Within MACE-MPA-0 (machine-learned potential), CeAg₂CsCl₆ (No. 146) (remark: without LO-TO splitting) is found to have a highest Γ-point phonon frequency of 223 cm^-1.
ordered Zn₀.₅Hg₀.₅Se (No. 156) was studied in DFT-r2SCAN (remark: without LO-TO splitting), where its highest Γ-point phonon frequency equals 223 cm^-1.